B2 NiAl (Pm-3m), substitutional Sc on the Ni site, 1 in 16 by r2SCAN -> substitutional energy 2.42 eV